* interstitial O near the a-SiO₂/a-InGaZnO₄ interface, 0.4 Å into the amorphous InGaZnO4 from interface 2, bonded to 1 O + 1 Si at charge +1, bonded to 1 Si + 1 Zn at charge -2: HISS (remark: one site in one model; shallow levels aren't counted; the defect moves or rebonds away from this site) stable charge with the Fermi level at the VBM of amorphous InGaZnO4 1 e, stable charge with the Fermi level at the CBM of amorphous InGaZnO4 -2 e